Simulation summary

crystal, symmetry, method, remark, result
Zr2Fe12P7, "P-6, No. 174", DFT (r2SCAN), -, E_form -0.56 eV per atom
Pb2Th5O12, "I4/mmm, No. 139", rev-vdW-DF2, -, volume per atom 15.9 Å^3/atom
Cs3VO4, I-43m, r²SCAN+rVV10, -, E_form -2.31 eV per atom
NaCuS, P63/mmc, DFT (r2SCAN), -, magnetic moment 0.00 Bohr magnetons per atom
Bi2Ge2S5, "P-3m1, No. 164", r²SCAN+rVV10, -, min ω_opt(Γ) -97 1/cm; maximum phonon frequency ω_max at Γ (with NAC) 281 1/cm
Ti4Ag9Ga3, "P4/mmm, No. 123", r²SCAN+rVV10, -, density ρ 8.72 g/cc; energy of cohesion 3.78 eV per atom; Fermi-level density of states 0.441 per eV per atom
TiNbSbO6, "P21/c, No. 14", "r²SCAN with independent particles and HSE06's gap, where absorption reaches 1 per μm", "by direct transitions alone, 0.15 eV above the indirect gap", absorption onset (α = 1 μm⁻¹) 3.09 eV
Rb2TeI2Cl4, "C2/m, No. 12", r²SCAN+rVV10, -, E_form -1.29 eV per atom